DFT results

CaFeO2 in P4/mmm by r2SCAN+SOC -> magnetic moment per atom 0.9 μ_B/atom
TlFeCl6 in R-3 by HSE06 -> magnetic moment per atom 0.6 μ_B/atom